First-principles data

We ran r2SCAN meta-GGA on a neutral Zr vacancy in ScZrPd4Ga2 [P-6m2] (32-atom cell, from the pure elements) and found that its defect formation enthalpy ΔH_f is 3.38 eV.
We ran DFT-LDA on a neutral vacancy on the nickel sublattice (site 2 of 3) in PdNi3Se6 [No. 146] (supercell size: 30 atoms, reference: pure elements) (remark: doubtful: it includes the strain energy of another functional's geometry) and found that its defect formation enthalpy ΔH_f is 1.58 eV.
We ran DFT (PBEsol) on a neutral vacancy on the palladium sublattice in Ca4Pd2Au [No. 166] (supercell size: 28 atoms, reference: pure elements) and found that its defect formation enthalpy ΔH_f is 1.46 eV.
When a neutral Sn-on-As antisite in Ta4SnC2As [P-6m2] (32-atom cell, from the pure elements) is calculated with HSE06 hybrid DFT (remark: doubtful: it includes the strain energy of another functional's geometry), the defect formation enthalpy ΔH_f is 2.09 eV.
When a neutral H interstitial in LuPb2SbO6 [C2/m] (30-atom cell, from the pure elements) is calculated with HSE06 hybrid DFT (remark: doubtful: it includes the strain energy of another functional's geometry), the defect formation enthalpy ΔH_f is 2.72 eV.
We ran MACE-MPA-0+D3(BJ) (machine-learned potential) on a neutral Se vacancy (site 3 of 6) in BiSbSe3 [Pmn21] (40-atom cell, from the pure elements) and found that its defect formation enthalpy ΔH_f is 1.76 eV.
When a neutral Sn-on-Se antisite (site 4 of 6) in a sheet of TiSnSSe3 (36-atom cell, from the pure elements) is calculated with DFT (PBEsol), the defect formation enthalpy ΔH_f is 1.03 eV.
When neutral vanadium on the titanium site in TiVFeCo [No. 216] (supercell size: 32 atoms, reference: pure elements) is calculated with PET-OMat-S (machine-learned potential), the defect formation enthalpy ΔH_f is 0.60 eV.
We ran r2SCAN meta-GGA on a neutral vacancy on the vanadium sublattice in VWCr2 [No. 225] (supercell size: 32 atoms, reference: pure elements) and found that its defect formation enthalpy ΔH_f is 4.79 eV.
We ran r2SCAN meta-GGA on neutral gallium on the arsenic site in Ga4N3As [No. 6] (supercell size: 32 atoms, reference: pure elements) and found that its defect formation enthalpy ΔH_f is 0.81 eV.
We ran HSE06 hybrid DFT on a neutral vacancy on the phosphorus sublattice (site 4 of 5) in In3Al3P5As [No. 1] (supercell size: 24 atoms, reference: pure elements) (remark: doubtful: it includes the strain energy of another functional's geometry) and found that its defect formation enthalpy ΔH_f is 3.48 eV.
We ran SevenNet-0 (machine-learned potential) on a neutral hydrogen interstitial in ordered AlP0.4Sb0.6 [No. 44] (supercell size: 30 atoms, reference: pure elements) and found that its defect formation enthalpy ΔH_f is 0.58 eV.
When the neutral potassium self-interstitial in ordered Cs0.5K0.5NaTe [No. 99] (supercell size: 24 atoms, reference: pure elements) is calculated with HSE06 hybrid DFT (remark: doubtful: it includes the strain energy of another functional's geometry), the defect formation enthalpy ΔH_f is 1.79 eV.
We ran r2SCAN meta-GGA on neutral germanium on the silicon site (site 2 of 2) in Ge5Si2C [No. 8] (supercell size: 32 atoms, reference: pure elements) and found that its defect formation enthalpy ΔH_f is 0.07 eV.
We ran r2SCAN meta-GGA on a neutral vacancy on the magnesium sublattice (next to 10 Ga and 2 Mg) in Mg3Ga13 [No. 38] (in the magnesium-rich limit, using a cell of 32 atoms) and found that its defect formation enthalpy ΔH_f is 0.46 eV.
We ran HSE06 hybrid DFT on a neutral vacancy on the strontium sublattice (site 2 of 2) in Sr2TlInI6 [No. 146] (supercell size: 30 atoms, reference: pure elements) and found that its defect formation enthalpy ΔH_f is 5.34 eV.
We ran DFT (PBEsol) on a neutral hydrogen interstitial in ordered Hf0.5Ti0.5Si2 [No. 51] (supercell size: 48 atoms, reference: pure elements) and found that its defect formation enthalpy ΔH_f is 0.94 eV.
When a neutral Au-on-Se antisite in Cs5AuO2Se [P4/mmm] (36-atom cell, from the pure elements) is calculated with HSE06 hybrid DFT (remark: doubtful: it includes the strain energy of another functional's geometry), the defect formation enthalpy ΔH_f is 3.24 eV.
When a neutral vacancy on the silver sublattice (site 3 of 3) in Pd2Ag5 [No. 12] (in the silver-rich limit, using a cell of 28 atoms) is calculated with HSE06 hybrid DFT (remark: doubtful: it includes the strain energy of another functional's geometry), the defect formation enthalpy ΔH_f is 1.02 eV.
When a neutral vacancy on the gold sublattice in Ca3Pd2Au [No. 65] (supercell size: 24 atoms, reference: pure elements) is calculated with HSE06 hybrid DFT (remark: doubtful: it includes the strain energy of another functional's geometry), the defect formation enthalpy ΔH_f is 1.34 eV.
We ran WC on neutral palladium on the lithium site in LiPd2 [No. 227] (in the lithium-rich limit, using a cell of 24 atoms) (remark: doubtful: it includes the strain energy of another functional's geometry) and found that its defect formation enthalpy ΔH_f is 1.78 eV.
When a neutral vacancy on the tellurium sublattice (site 1 of 4) in ordered Cd0.2Zn0.8Se0.2Te0.8 [No. 8] (supercell size: 30 atoms, reference: pure elements) is calculated with PET-OMAD-S (machine-learned potential), the defect formation enthalpy ΔH_f is 2.71 eV.
When neutral aluminum on the palladium site (11-fold site) in HfPd5Al [No. 123] (supercell size: 56 atoms, reference: pure elements) is calculated with optB88-vdW (remark: doubtful: it includes the strain energy of another functional's geometry), the defect formation enthalpy ΔH_f is 0.31 eV.
We ran DFT (PBEsol) on a neutral P vacancy (site 6 of 8) in InGa6AlP8 [P1] (32-atom cell, from the pure elements) and found that its defect formation enthalpy ΔH_f is 1.89 eV.
We ran HSE06 hybrid DFT on a neutral Y vacancy (next to 2 As, 1 P and 3 Te) in Y6As2PTe3 [P-1] (36-atom cell, from the pure elements) (remark: doubtful: it includes the strain energy of another functional's geometry) and found that its defect formation enthalpy ΔH_f is 2.65 eV.
We ran r2SCAN meta-GGA on a neutral vacancy on the strontium sublattice (8-fold site) in Sr4Mg3Al [No. 123] (supercell size: 32 atoms, reference: pure elements) and found that its defect formation enthalpy ΔH_f is 1.43 eV.
We ran DFT (PBEsol) on a neutral Ag vacancy (4-fold site) in Ag2CoAlF7 [Imma] (44-atom cell, from the pure elements) and found that its defect formation enthalpy ΔH_f is -0.90 eV.
We ran r2SCAN meta-GGA on a neutral vacancy on the niobium sublattice in Nb2VW [No. 123] (supercell size: 32 atoms, reference: pure elements) (remark: not the ground state; doubtful) and found that its defect formation enthalpy ΔH_f is 4.04 eV.
When a neutral Ge vacancy (next to 6 Ge, 2 Nb, 3 Si and 3 Ti) in TiSiNbGe3 [C2] (36-atom cell, from the pure elements) is calculated with PET-MAD-S 1.6 (machine-learned potential), the defect formation enthalpy ΔH_f is 1.40 eV.
When a neutral vacancy on the germanium sublattice (site 6 of 7) in Ge7Si5 [No. 6] (in the silicon-rich limit, using a cell of 24 atoms) is calculated with HSE06 hybrid DFT (remark: doubtful: it includes the strain energy of another functional's geometry), the defect formation enthalpy ΔH_f is 3.94 eV.
We ran r2SCAN meta-GGA on a neutral vacancy on the nickel sublattice in Fe3PtPd2Ni2 [No. 8] (supercell size: 32 atoms, reference: pure elements) (remark: doubtful: it includes the strain energy of another functional's geometry) and found that its defect formation enthalpy ΔH_f is 1.55 eV.
When a neutral vacancy on the oxygen sublattice (4-fold site) in TiBi2FeO6 [No. 146] (supercell size: 30 atoms, reference: pure elements) is calculated with r2SCAN+rVV10 (remark: doubtful: it includes the strain energy of another functional's geometry), the defect formation enthalpy ΔH_f is 4.18 eV.